{"compound": "MoPd2Zn", "space_group": "I4/mmm", "method": "MACE-MPA-0 (machine-learned potential)", "bulk modulus B [GPa]": 163}
{"compound": "Al2In2NP2As", "space_group": "Pm", "method": "GFN1-xTB (tight binding)", "bulk modulus B [GPa]": 68}